DFT results

Q: What does r2SCAN give for orthorhombic RbKAuAs [No. 38]?
A: The energy relative to the P21/m phase is 4.71 meV atom⁻¹.